| crystal | symmetry | system | functional | remark | result | expt. |
|---|---|---|---|---|---|---|
| V4Pd4AgAu3 | C2 | -0.5% biaxial strain in the (001) plane | PBEsol | doubtful | lattice constant a 9.079 Å; lattice constant b 8.200 Å; lattice constant c 4.764 Å; density 12.63 g/cm³; mean distance to the nearest neighbour 2.688 Å; shortest distance from V to its first shell of neighbours 2.692 Å | - |
| hcp Co | P63/mmc | - | PBEsol | - | lattice constant a 2.452 Å; lattice constant c 3.961 Å; density 9.489 g/cm³; mean distance to the nearest neighbour 2.435 Å; shortest distance from Co to its first shell of neighbours 2.435 Å; longest distance from Co to its first shell of neighbours 2.452 Å | a = 2.51 Å (hcp, 298 K), density = 8.9 g/cm³ (α, hcp, 293 K) |
| CuGa2PS2 | I-4m2 | +3% uniaxial strain parallel to [001] | HSE06 | - | lattice constant a 3.755 Å; lattice constant c 16.74 Å; density 4.194 g/cm³; mean distance to the nearest neighbour 2.333 Å; shortest distance from S to its first shell of neighbours 2.327 Å; longest distance from S to its first shell of neighbours 2.343 Å | - |
| manganese carbodiimide | P6_3/mmc | - | r2SCAN | not the ground state | lattice constant a 3.345 Å; lattice constant c 9.543 Å; density 3.410 g/cm³; mean distance to the nearest neighbour 1.484 Å | - |
| BaSrLaTaO6 | Cm | -1.5% uniaxial strain along [001] | HSE06 | - | lattice constant a 10.32 Å; lattice constant b 6.078 Å; lattice constant c 5.985 Å; density 6.848 g/cm³; mean distance to the nearest neighbour 2.146 Å; shortest distance from La to its first shell of neighbours 2.355 Å | - |
| BaLaTi2O6 | P4/mmm | - | r2SCAN | - | lattice constant a 3.974 Å; lattice constant c 7.907 Å; density 6.222 g/cm³; mean distance to the nearest neighbour 2.134 Å; shortest distance from Ti to its first shell of neighbours 1.953 Å; longest distance from Ti to its first shell of neighbours 2.001 Å | - |
| Ga2AlP3 | Cm | - | r2SCAN | - | lattice constant a 14.32 Å; lattice constant b 3.849 Å; lattice constant c 9.199 Å; density 3.531 g/cm³; mean distance to the nearest neighbour 2.360 Å; β of the conventional cell 105.9 ° | - |
| lithium orthoniobate | I4/mmm | - | PBEsol | - | lattice constant a 4.097 Å; lattice constant c 8.436 Å; density 4.168 g/cm³; mean distance to the nearest neighbour 2.000 Å | - |